HSEsol gives AuSb$_{32}$Sn$_{16}$Zn$_{15}$ (No. 81) (non-spin-polarized) a theoretical band gap of 0.00 eV.
an optimally tuned hybrid with spin-orbit coupling predicts that wurtz-stannite CZSiS has a theoretical band gap of 2.96 eV. Experiment gives Cu2ZnSiS4 (Pmn21) a band gap of 3.1 eV (wurtz-stannite, indirect, E parallel to c, extrapolated to 0 K).